rhombohedral tetraaluminium tricarbide [R-3m, no. 166], +0.8% biaxial strain in the (0001) plane
functional: PBE
strain perpendicular to the (0001) plane: -0.233 %